Computed values

With hybrid DFT (HSE06), we obtain for a-Al2O3/a-SiO2 interface with a nearby oxygen vacancy (5.2 Å deep in the a-Al2O3 layer measured from interface 1, bonded to 4 Al) (remark: one site in one model; a metastable level; includes a wider rearrangement of the stack; not converged with the cell's size; this method missed its lab check) a thermodynamic transition level ε(+1/0) relative to the valence band maximum of amorphous Al2O3 of 3.84 eV, a trap level (+1/0) below EC of a-Al2O3 of 1.59 eV, a thermodynamic transition level ε(+1/0) relative to the valence band maximum of amorphous SiO2 of 4.36 eV and a trap level (+1/0) below EC of a-SiO2 of 3.11 eV.